When an O atom (bonded to 2 In, 1 Ga and 1 Zn at 1.92 to 2.24 Å) in amorphous InGaZnO4 (cooled at 270 K/ps) (defect-free, quenched sample 7) is calculated with r2SCAN with semicore states (remark: such values missed their lab check; a learned potential made the glass), the electric quadrupole coupling constant C_Q of the O-17 nucleus is 1.87 MHz.